DFT results

- W<sub>2</sub>Cr<sub>5</sub>V in No. 5: r2SCAN meta-GGA mean distance from V to its 8 nearest neighbours 2.557 Å, mean distance from Cr to its 8 nearest neighbours 2.541 Å